Simulation summary

HfO2 (hafnium oxide) [Pca2_1, No. 29], complex formed by a nitrogen-on-oxygen substitution and a nitrogen-on-oxygen substitution, charge +3, spin 1/2, on the O site with 3 Hf at a mean 2.10 Å and the O site with 4 Hf at a mean 2.18 Å, about C1 symmetry, nucleus: O with 3 Hf at 1.96 to 2.12 Å, 3.06 Å from the atom with the most spin / r²SCAN on HSE06 geometries (remark: the electron may be partly the host's own; the sign means little, as η is near 1) / CQ(¹⁷O) -1.21 MHz
dried amorphous SiO2, with strained, exposed Si and 1.4 free OH per nm², C atom (bonded to 3 H and O; C-O 1.44 Å; one of 2 alike) of intact adsorbed SiPh(OMe)3, coverage 0.69 per nm² / PBEsol ΔSCF on r²SCAN+rVV10 geometries (remark: not checked against measurements; one small patch, and a learned potential made the glass; the surface is metastable, as it has a lower form; at best metastable, as a reacted form is lower) / core-level C 1s binding-energy shift relative to C bonded to 3 H and O in gaseous SiPh(OMe)3 0.12 eV